Calculated properties

triclinic Li3FeV(PO4)2F2 (space group P-1)
functional: r2SCAN+U
dNN(P–O): 1.51 Å
dNN(Li–F): 1.88 Å
dNN(V–O): 1.95 Å
dNN(Fe–O): 2.07 Å

monoclinic V8C3N2 (space group C2/m)
functional: r2SCAN
dNN(V–N): 1.98 Å
dNN(V–C): 2.00 Å

Mg2TaVO6 (space group P21/m)
functional: r2SCAN+U
dNN(Ta–O): 1.95 Å
dNN(V–O): 2.00 Å
dNN(Mg–O): 2.01 Å

orthorhombic Pd5Zn2Si (space group Pbam)
functional: r2SCAN
dNN(Pd–Si): 2.41 Å
dNN(Pd–Zn): 2.58 Å

monoclinic Ba2SrSb2 (space group P21/c)
functional: r2SCAN+rVV10
dNN(Sr–Sb): 3.15 Å
dNN(Ba–Sb): 3.47 Å

rhombohedral CaIn2TiO6 (space group R3)
functional: r2SCAN
dNN(Ti–O): 1.94 Å
dNN(In–O): 2.09 Å
dNN(Ca–O): 2.24 Å

rhombohedral RbK2Cu3P2 (space group R-3m)
functional: r2SCAN
dNN(Cu–P): 2.23 Å
dNN(K–P): 3.31 Å
dNN(Rb–K): 3.63 Å

BaCaS2 (space group P63/mmc)
functional: r2SCAN+rVV10
dNN(Ca–S): 2.89 Å
dNN(Ba–S): 3.13 Å